Simulation summary

formula & symmetry & system & theory & result \\
\hline
WAsO4 & No. 2 & - & r2SCAN+rVV10 & volumetric mass density 5.98 g/cc; energy above the convex hull of competing phases 42 meV atom⁻¹; energy of cohesion 5.68 eV per atom; electronic density of states at the Fermi level N(EF) 0.06 per eV per atom \\
MnZr3N5 & No. 14 & - & r2SCAN+rVV10 & maximum local magnetic moment 3.17 μ_B; saturation magnetic polarisation Js 0.00 T; energy advantage of parallel spin alignment over the best alternative arrangement -29 meV per magnetic atom \\
Ge2S3F2 & No. 20 & - & r2SCAN+rVV10 & calculated smallest valence-to-conduction band separation at the same k-point 3.46 eV \\
Pt3RhO5 & P1 & - & r2SCAN & formation energy from the elements -0.57 eV per atom \\
MgGa6GeAs8 & F-43m & (110) surface & r2SCAN & γ_surf 0.65 J/m2 \\
AlRuO4 & No. 13 & - & r2SCAN+U & bulk elastic modulus 236 GPa \\
Cu8NiTa10F60 & No. 87 & - & r2SCAN+U & average volume per atom 24.4 Å³ per atom \\
L12 lanthanum tristannide & - & - & derived from the RPA on formation and cohesion (on r2SCAN's orbitals) & RPA formation energy of the compound per Sn atom -0.81 eV \\